DFT results

amorphous SiO2 of low density, one HCl molecule by PBE0-D3(BJ) on r2SCAN+rVV10 geometries (remark: not checked against measurements; the glass is a bond-switching model) => incorporation energy at the lowest-energy site (relative to the isolated gas species, negative if bound, median of 5 supercells) -0.41 eV